Computed values

r²SCAN on HSE06 geometries predicts that substitutional Mn on the Ga site complexed with a H interstitial (Mn_Ga–H_i) in alpha-gallium nitride (charge +1, spin 2, about Cs symmetry, nucleus: Ga with 4 N at 1.94 to 1.97 Å, 3.34 Å from the atom with the most spin, mean of 2 alike) has a quadrupole coupling eQVzz/h of ⁶⁹Ga of 6.86 MHz and a net spin on the atom (in its Voronoi cell) of 0.011 electrons.

HSE06 predicts that substitutional In on the Ga site complexed with substitutional Zn on the Ga site (InGa–ZnGa) in β-gallium(III) oxide (charge 0, spin 1/2, on the Ga site with 4 O at a mean 1.84 Å and the Ga site with 6 O at a mean 2.00 Å, about Cs symmetry, nucleus: Ga with 6 O at 1.92 to 2.08 Å, 2.05 Å from the atom with the most spin, mean of 2 alike) has a quadrupole coupling eQVzz/h of ⁶⁹Ga of 14.9 MHz, a field-gradient asymmetry η of 0.48, a net spin on the atom (in its Voronoi cell) of -0.006 electrons, a net s spin on the atom (in its PAW sphere) of -0.003 electrons and a net p spin on the atom (in its PAW sphere) of -0.006 electrons.